Computed values

| Crystal | Case | Functional | Remark | Result |
|---|---|---|---|---|
| gaseous SiMe3(OAc) | name: (acetato)trimethylsilane | binary-encounter-Bethe (BEB) theory on G0W0 levels//ωB97X-D3(BJ) | this method missed its lab check | peak total electron-impact ionisation cross-section 20.5 Å² |
| gaseous Si(NMe2)2(NEtMe) | name: bis(dimethylamido)(ethylmethylamido)silicon | binary-encounter-Bethe (BEB) theory on Hartree-Fock orbitals with an ωB97M-V threshold | this method missed its lab check | peak total electron-impact ionisation cross-section 28.8 Å² |
| gaseous ScCl2(NMe2) | name: dichloro(dimethylamido)scandium | binary-encounter-Bethe (BEB) theory on G0W0 levels//ωB97X-D3(BJ) | not checked against measurements | peak total electron-impact ionisation cross-section 19.0 Å²; electron ionization (EI) cross-section peak energy 72 eV |
| gaseous BMe2(OiPr) | name: isopropoxydimethylborane | binary-encounter-Bethe (BEB) theory on G0W0 levels//ωB97X-D3(BJ) | this method missed its lab check | peak total electron-impact ionisation cross-section 18.6 Å² |
| gaseous ZrCl2(NMe2) | name: dichloro(dimethylamido)zirconium | binary-encounter-Bethe (BEB) theory on G0W0 levels//ωB97X-D3(BJ) | not checked against measurements | peak total electron-impact ionisation cross-section 20.3 Å²; electron ionization (EI) cross-section peak energy 70 eV |
| gaseous AlCl2(NSi2H6) | name: dichloro(disilylamido)aluminium | binary-encounter-Bethe (BEB) theory on G0W0 levels//ωB97X-D3(BJ) | this method missed its lab check | peak total electron-impact ionisation cross-section 19.7 Å² |
| gaseous SeO2(OH) | name: hydroxodioxoselenium | binary-encounter-Bethe (BEB) theory on Hartree-Fock orbitals with an ωB97M-V threshold | this method missed its lab check; its ionization threshold is unsure | peak total electron-impact ionisation cross-section 6.95 Å² |
| gaseous B(NMe3) | name: (trimethylamine)boron | binary-encounter-Bethe (BEB) theory on G0W0 levels//ωB97X-D3(BJ) | this method missed its lab check | peak total electron-impact ionisation cross-section 14.5 Å² |